Within r2SCAN, Na2Au4Zn3 (Cmcm, no. 63) is found to have a volume of 18.1 Å³ per atom.